Relaxed structures from a DFT study of (2,4-dimethylpentadienyl)(ethylcyclopentadienyl)ruthenium adsorbed on α-cristobalite SiO2(101) with 2.4 OSiMe3 and 2.4 OH per nm²

They can include metastable forms and reference structures, such as a clean host or a free molecule. Learned potentials proposed many of the starting structures, and made any amorphous part.

A slab (C26H68O64RuSi36), relaxed in r2SCAN+rVV10 with the first 40 atoms held:
195
Lattice="12.8567 0 0 -2.0524 12.6918 0 0 0 36" pbc="T T F"
H 7.08 2.814 5
H 3.353 5.987 5
H -0.375 9.16 5
H 8.755 12.333 5
H 1.73 0.184 5.474
H 10.859 3.357 5.474
H 7.132 6.53 5.474
H 3.405 9.703 5.474
O 5.86 1.102 6.332
O 2.133 4.275 6.332
O 11.262 7.448 6.332
O 7.535 10.621 6.332
Si 6.589 2.542 6.355
Si 2.862 5.715 6.355
Si -0.866 8.888 6.355
Si 8.264 12.061 6.355
Si 2.254 0.294 6.843
O 9.267 0.518 6.773
Si 11.383 3.467 6.843
O 5.539 3.691 6.773
Si 7.656 6.64 6.843
O 1.812 6.864 6.773
Si 3.929 9.813 6.843
O 10.941 10.037 6.773
O 0 2.816 6.898
O 9.129 5.989 6.898
O 5.402 9.162 6.898
O 1.675 12.335 6.898
Si 5.232 0.017 7.345
O 2.383 1.84 7.29
Si 1.505 3.19 7.345
O 11.512 5.013 7.29
Si 10.634 6.363 7.345
O 7.785 8.186 7.29
Si 6.907 9.536 7.345
O 4.058 11.358 7.29
O 7.806 2.577 7.414
O 4.078 5.75 7.414
O 0.351 8.923 7.414
O 9.48 12.096 7.414
Si 9.103 1.723 7.83
Si 5.377 4.892 7.848
Si 1.648 8.068 7.841
O 10.411 2.671 7.867
O 6.681 5.845 7.865
O 2.957 9.015 7.866
Si 10.778 11.234 7.856
O -0.774 12.19 7.865
O 5.283 0.63 8.835
O 1.536 3.802 8.847
O 10.677 6.999 8.83
O 6.93 10.147 8.851
O 8.868 1.122 9.301
O 5.188 4.3 9.338
O 1.423 7.488 9.327
O 10.584 10.644 9.348
O 9.56 5.09 10.209
Si 4.809 0.209 10.317
O 0.449 1.908 10.286
Si 1.098 3.387 10.346
Si 10.218 6.566 10.315
O 5.817 8.254 10.261
Si 6.478 9.727 10.346
O 2.071 11.438 10.253
O 11.071 0.566 10.65
Si 9.582 1.173 10.741
O 3.596 6.93 10.712
O 3.714 1.273 10.833
O 7.352 3.773 10.791
Si 5.846 4.348 10.815
Si 2.105 7.539 10.787
O -0.137 10.1 10.824
Si -1.643 10.682 10.84
O -0.005 4.419 10.922
O 9.112 7.601 10.871
O 5.376 10.757 10.935
O 6.066 0.253 11.326
Si 12.524 0.897 11.281
O 9.691 2.688 11.301
O 2.362 3.444 11.35
Si 8.868 4.077 11.267
O 11.481 6.604 11.315
Si 5.071 7.247 11.286
Si 1.366 10.438 11.321
O 5.903 5.865 11.383
O 2.197 9.049 11.368
O 7.726 9.757 11.368
O -1.569 12.202 11.402
O 8.688 0.279 11.728
Si 3.61 2.535 11.837
O 4.953 3.434 11.796
O 1.222 6.634 11.779
O 10.307 9.776 11.82
Si 5.285 12.094 11.847
Si -0.122 5.74 11.854
Si 8.973 8.862 11.881
O 12.412 1.514 12.778
O 8.964 4.673 12.771
O 5.033 7.854 12.792
O 1.421 11.059 12.819
H 12.079 2.411 12.879
H 4.596 8.701 12.93
H 8.46 5.464 12.983
H 1.096 11.953 12.963
O 3.385 1.966 13.322
O -0.328 5.315 13.388
O 8.735 8.32 13.369
O 5.124 11.747 13.41
H 7.567 2.228 13.549
H -0.107 8.408 13.717
H 11.041 8.023 13.941
H 5.935 1.754 14.014
H 6.633 6.094 13.969
H 9.883 0.743 14.066
H 6.376 9.834 14.17
H -1.337 12.188 14.236
C 6.976 1.756 14.339
H 0.999 3.645 14.394
H 3.84 4.876 14.362
C -0.831 7.951 14.399
Si 7.601 0.037 14.697
H 2.112 6.693 14.725
H 0.772 1.961 14.843
Si -0.308 6.214 14.798
C 7.256 6.311 14.84
Si 7.971 8.034 14.817
H 10.383 10.966 14.792
H 7.893 11.851 14.832
C 9.454 0.133 14.863
Si 3.152 2.547 14.866
H 5.22 3.901 14.862
H 8.006 5.526 14.959
C 1.339 2.862 15.073
C 4.165 4.098 15.058
C 6.626 9.289 15.079
C -1.641 11.601 15.106
H 7.06 2.392 15.226
H -0.843 8.559 15.307
H 5.711 8.817 15.444
H -0.813 10.947 15.388
H 10.412 5.209 15.545
C 1.416 6.34 15.491
H 6.594 6.243 15.709
H 3.264 0.248 15.767
H 9.711 0.609 15.813
H 6.95 10.015 15.826
H 12.076 0.503 15.933
C 11.425 5.276 15.95
H 1.802 5.408 15.896
H 4.79 1.097 16.024
C 3.708 1.212 16.033
H 3.72 11.702 16.003
H 1.099 3.165 16.096
H 11.801 4.254 16.052
H 4.081 4.508 16.068
H 9.961 7.427 16.19
C 9.189 8.192 16.21
H 9.674 9.17 16.226
C 4.745 12.012 16.217
H 1.417 7.082 16.295
C 10.818 12.52 16.262
H 0.867 0.458 16.529
H 5.281 11.14 16.592
H 11.373 5.717 16.947
H 6.76 0.061 17.02
H 3.408 1.443 17.058
H 8.645 8.092 17.155
H 8.153 11.599 17.27
H 10.137 2.327 17.36
C 10.377 11.791 17.49
C 9.045 11.393 17.841
H 8.911 1.315 18.153
C 9.63 2.122 18.306
H 1.571 2.217 18.395
H 12.176 2.77 18.359
C -1.612 11.297 18.519
H -0.538 11.418 18.545
H 9.062 3.017 18.582
C 9.099 10.665 19.07
C 11.949 2.204 19.261
Ru 11.886 0.036 19.406
C 10.598 1.764 19.402
C 1.586 2.041 19.472
C 10.453 10.604 19.49
H 8.256 10.252 19.601
H 2.276 1.222 19.682
C 0.214 1.728 20.006
H 1.986 2.937 19.958
H 9.227 0.441 20.345
H 10.814 10.131 20.389
C 10.205 0.901 20.469
C 0.044 0.866 21.132
H 0.953 0.377 21.473
H 10.441 1.127 21.499
H 12.223 1.113 21.936

A slab (C26H68O64RuSi36), relaxed in r2SCAN+rVV10 with the first 40 atoms held:
195
Lattice="12.8567 0 0 -2.0524 12.6918 0 0 0 36" pbc="T T F"
H 7.08 2.814 5
H 3.353 5.987 5
H -0.375 9.16 5
H 8.755 12.333 5
H 1.73 0.184 5.474
H 10.859 3.357 5.474
H 7.132 6.53 5.474
H 3.405 9.703 5.474
O 5.86 1.102 6.332
O 2.133 4.275 6.332
O 11.262 7.448 6.332
O 7.535 10.621 6.332
Si 6.589 2.542 6.355
Si 2.862 5.715 6.355
Si -0.866 8.888 6.355
Si 8.264 12.061 6.355
Si 2.254 0.294 6.843
O 9.267 0.518 6.773
Si 11.383 3.467 6.843
O 5.539 3.691 6.773
Si 7.656 6.64 6.843
O 1.812 6.864 6.773
Si 3.929 9.813 6.843
O 10.941 10.037 6.773
O 0 2.816 6.898
O 9.129 5.989 6.898
O 5.402 9.162 6.898
O 1.675 12.335 6.898
Si 5.232 0.017 7.345
O 2.383 1.84 7.29
Si 1.505 3.19 7.345
O 11.512 5.013 7.29
Si 10.634 6.363 7.345
O 7.785 8.186 7.29
Si 6.907 9.536 7.345
O 4.058 11.358 7.29
O 7.806 2.577 7.414
O 4.078 5.75 7.414
O 0.351 8.923 7.414
O 9.48 12.096 7.414
Si 9.105 1.724 7.832
Si 5.377 4.892 7.845
Si 1.648 8.067 7.841
O 10.411 2.672 7.865
O 6.681 5.845 7.865
O 2.957 9.015 7.865
Si 10.778 11.234 7.855
O -0.774 12.189 7.865
O 5.275 0.638 8.836
O 10.679 7.004 8.829
O 6.91 10.152 8.848
O 1.538 3.798 8.85
O 8.894 1.123 9.307
O 5.184 4.291 9.33
O 1.433 7.477 9.324
O 10.591 10.637 9.345
O 9.669 5.033 10.197
O 2.179 11.36 10.213
Si 4.874 0.15 10.321
O 0.561 1.844 10.291
Si 10.292 6.522 10.32
O 5.925 8.189 10.272
Si 6.533 9.685 10.349
Si 1.175 3.337 10.358
O 11.139 0.592 10.622
O 3.658 6.929 10.638
Si 9.633 1.148 10.737
O 7.41 3.777 10.686
Si 5.889 4.299 10.783
Si 2.154 7.497 10.767
O -0.082 10.093 10.752
Si -1.598 10.648 10.822
O 3.758 1.137 10.941
O 9.179 7.508 10.949
O 0.066 4.319 11.007
O 5.428 10.66 11.02
Si 8.904 4.055 11.238
O 6.168 0.202 11.279
Si 12.59 0.867 11.284
O 9.693 2.65 11.343
O 2.482 3.395 11.305
O 11.595 6.558 11.265
Si 5.119 7.199 11.27
O 7.837 9.743 11.289
Si 1.417 10.398 11.277
O 5.911 5.798 11.404
O 2.214 8.995 11.383
O -1.543 12.152 11.421
O 8.788 0.189 11.705
O 5.066 3.311 11.75
O 1.327 6.541 11.758
O 10.394 9.703 11.803
Si 3.689 2.47 11.857
Si -0.041 5.687 11.869
Si 9.033 8.832 11.876
Si 5.361 12.047 11.862
O 8.931 4.686 12.731
O 12.487 1.484 12.781
O 5.042 7.806 12.773
O 1.454 11.055 12.76
H 12.125 2.369 12.887
H 8.46 5.512 12.88
H 4.64 8.673 12.89
H 1.13 11.955 12.871
O 3.449 2.013 13.381
O -0.278 5.346 13.42
O 8.707 8.373 13.373
O 5.187 11.781 13.437
H 7.909 2.226 13.502
H -0.118 8.432 13.452
H 3.672 5.087 13.844
H 11.053 8.043 13.8
H 6.228 1.897 13.925
H 10.11 0.348 14.088
H 6.777 6.078 14.23
C -0.797 8.036 14.214
C 7.257 1.827 14.283
H 6.321 9.874 14.267
H 5.16 4.29 14.364
H 0.906 3.555 14.456
C 4.115 4.47 14.63
Si 7.722 0.071 14.706
H 2.166 6.882 14.693
Si 3.253 2.83 14.826
Si -0.249 6.349 14.762
H -0.174 12.199 14.825
Si 8.005 8.127 14.854
H 8.323 5.629 14.991
C 7.499 6.343 15.009
C 7.515 12.658 14.955
H 0.997 1.925 15.125
H 7.362 2.487 15.149
H -0.776 8.729 15.057
C 6.495 9.188 15.094
H 1.127 10.097 15.126
H 7.856 11.639 15.142
C 1.433 2.926 15.175
H 5.602 8.57 15.206
C 1.466 6.52 15.451
H -1.193 10.953 15.525
H 4.102 5.055 15.552
H 10.458 5.475 15.628
C -0.314 11.575 15.71
H 9.857 0.575 15.817
H 1.858 5.59 15.861
C 11.479 5.549 16.004
H 6.981 6.216 15.964
H 9.577 9.622 16.019
H 6.61 9.784 16.001
C 0.922 10.735 15.993
H 5.133 1.786 16.087
H 1.8 11.379 16.09
H 3.68 12.23 16.057
C 4.053 1.871 16.202
H 1.248 3.325 16.176
H 11.825 4.535 16.221
H 10.127 7.948 16.154
C 9.247 8.589 16.159
C 4.758 12.169 16.211
H 3.632 0.868 16.294
H 1.439 7.257 16.258
H 5 11.133 16.449
H -0.54 12.228 16.556
H 11.465 6.106 16.944
H 7.056 0.092 17.081
H 3.861 2.393 17.145
H 8.784 8.519 17.148
C 0.829 9.877 17.214
H -1.363 9.444 17.443
C -0.349 9.277 17.77
H 2.981 9.616 17.77
C 1.945 9.367 17.953
H 0.435 0.371 18.232
H 4.902 0.332 18.457
C 0.048 8.393 18.825
H 10.304 11.681 18.826
H 2.628 0.679 18.89
C 1.461 8.449 18.938
C -1.917 12.515 19.127
H -0.612 7.807 19.447
Ru 0.634 10.454 19.353
H 3.805 11.859 19.387
C 3.044 12.637 19.458
H 12.382 0.492 19.742
H 2.058 7.911 19.657
C 0.54 12.61 19.666
C -0.737 12.025 19.923
H 5.516 0.757 20.062
C 1.8 12.099 20.109
H 11.019 10.407 20.749
C -0.882 10.923 20.819
C 1.87 11.018 21.037
H 2.851 10.555 21.124
H -0.491 10.954 21.826
H 1.324 11.034 21.969
